Compound & Space group & Case & Functional & Remark & Result \\
\hline
trimethylsilylated α-cristobalite SiO$_{2}$(101) (2.4 OSiMe3/nm², 2.4 OH/nm²) & - & C atom (in a molecule with no bond to the surface; bonded to 3 H and C; one of 3 alike) of intact adsorbed (3-aminopropyl)triethoxysilane, coverage 0.61 per nm² & r2SCAN on r2SCAN+rVV10 geometries & one of several forms of this termination & initial-state Bader charge of C (no core hole) 0.03 e; Q$_{Bader}$ of C (final state, incl. core-hole charge) -1.10 e; increase in the adsorbate's Bader electron population with the core hole (an overestimate of the charge transfer) 0.04; range of initial-state C 1s core-level shifts among like atoms (max − min) 0.41 eV \\
MgF2(110) & - & reaction Mg(THF)* + 2 F* → Mg vacancy + MgF2(THF)(g) at a top Mg atom (originally bonded to 5 F), 1.58 nm² cell & RPBE//r2SCAN+rVV10 & not checked against measurements & E$_{des}$(etch product) 3.86 eV \\
cubic zirconium mononitride & Fm-3m, #225 & free-standing 3.04 nm thick (111) film, 23 atomic layers, both faces Zr-terminated, 300 K, current along [1-21] & RPBE on rescaled r2SCAN geometries & not checked against measurements; functionals differ widely on its moments; another spin state competes & width-normalized ballistic conductance at ΔE$_{F}$ = -0.2 eV 21.2 G₀/nm; width-normalized ballistic conductance at ΔE$_{F}$ = -0.1 eV 21.4 G₀/nm; width-normalized ballistic conductance at ΔE$_{F}$ = +0.1 eV 24.3 G₀/nm; width-normalized ballistic conductance at ΔE$_{F}$ = +0.2 eV 26.6 G₀/nm \\
N2H4 adsorbed on hydroxylated β-Ga2O3(010), with 5.8 terminal OH and 5.8 bridging OH per nm² & - & coverage 0.73 per nm², intact & HSE06-D3//r2SCAN+rVV10 & not checked against measurements & electronic adsorption energy ΔE$_{ads}$, exothermic negative -1.41 eV \\
reaction Ru(EtCp)(dmpd)* → Ru(EtCp)* + dmpd* on Ru(10-15) precovered with 1.2 dmpd per nm² & - & 1.69 nm² cell, dmpd: 2,4-dimethylpentadienyl & harmonic transition-state theory on RPBE//rev-vdW-DF2 & may be too fast, as any rise to the separated fragments isn't counted; the reactant is unbound in this method, so this means little & log10 of the forward rate constant in s⁻¹ at 200 °C 10.9; log10 of the forward rate constant in s⁻¹ at 300 °C 11.3; log10 of the forward rate constant in s⁻¹ at 400 °C 11.6 \\
α-Al$_{2}$O$_{3}$(0001) hydroxylated to 15.3 bridging OH/nm² & - & reaction O-H* + Ti(C5Me5)(OMe)3 → O-Ti(C5Me5)(OMe)2* + MeOH (first ligand exchange), 1.37 nm² cell & r2SCAN+rVV10 & not checked against measurements; other bonds change too & reaction energy with reactants and products at infinite separation 0.00 eV; energy of the adsorbed products relative to the separated reactants, prior to desorption -0.78 eV; energy of desorption of the volatile reaction product 0.79 eV \\
intermediate of the gas-phase reaction Ru(cyclo[CHCHCHCHN])(EtCp) + Si(NH2)4 → Ru(cyclo[CHCHCHCHN])(NH2) + Si(NH2)3(cyclo[C(CH2CH3)CHCHCHCH]) & - & singlet, with both the old and the new bonds; second reactant: a molecular model of an amino group; surface modeled: silicon nitride & r2SCAN-D4//ωB97X-D3(BJ) & not checked against measurements & enthalpy at 298 K with respect to the infinitely separated reactants 186.0 kJ mol⁻¹ \\
CH$_{3}$CHCH(ads) → CH$_{2}$CHCH(ads) + H(ads) on the Ir(100) surface & - & - & rev-vdW-DF2 & - & C-H bond length in the transition state (breaking bond) 1.38 Å; ν$_{imag}$ of the transition state (magnitude, slab frozen) 611 cm^-1; q$_{Bader}$(ads) at the TS -0.20 e; E$_{ZPE}$(TS) − E$_{ZPE}$(IS) -0.10 eV \\
cubic In$_{3}$AlAs$_{4}$ & P-43m, #215 & substitutional calcium impurity at the indium site, an ordered alloy, with the pure elements as reservoirs & rev-vdW-DF2 with HSE06 band edges & not checked against measurements & formation energy ΔE$_{f}$ with the Fermi level at the center of the bandgap -0.26 eV; most stable charge state with the Fermi level at midgap -1 e \\
ZB indium(III) phosphide & - & silicon–vacancy complex ($\mathrm{Si_{In}}$–$\mathrm{V_{P}}$), in its lowest form at each charge & DD-r2SCAN & the pair may not be bound & E(2+/+) - E$_{VBM}$ 0.54 eV; pressure coefficient of ε(+2/+1) − E$_{V}$ -117 meV/GPa; shift per unit pressure of the (+2/+1) trap depth measured from the conduction band edge, E$_{C}$ − E$_{T}$ 205 meV/GPa \\
gaseous Rh(EtCp)(C2H4)2 & - & name: (ethylcyclopentadienyl)bis(ethylene)rhodium & G0W0@ωB97X-D3(BJ)//ωB97X-D3(BJ) & not checked against measurements & binding energy of occupied level 19, counted from the highest, with levels of like energy grouped 15.9 eV; binding energy of occupied level 20, counted from the highest, with levels of like energy grouped 16.8 eV; binding energy of occupied level 21, counted from the highest, with levels of like energy grouped 17.7 eV; binding energy of occupied level 22, counted from the highest, with levels of like energy grouped 18.0 eV; binding energy of occupied level 23, counted from the highest, with levels of like energy grouped 18.7 eV; binding energy of occupied level 24, counted from the highest, with levels of like energy grouped 19.2 eV \\
molybdenum(IV) sulfide & - & recoiling Mo atom, 2H polytype, bonded to 6 S, 150-atom cell at 0 K, at r2SCAN+rVV10's lattice, kicked along [-1 0.73 0.27 -0.02], 55° from pointing at a bonded neighbour, on a line that passes 0.8 Å from the Mo atom 3.1 Å ahead, one trajectory after a recoil of 42.8 eV & r2SCAN molecular dynamics & - & primary knock-on atom (PKA) kinetic energy E$_{k}$ at a simulation time of 763.85 fs 0.32 eV; primary knock-on atom (PKA) kinetic energy E$_{k}$ at a simulation time of 1147.28 fs 0.02 eV \\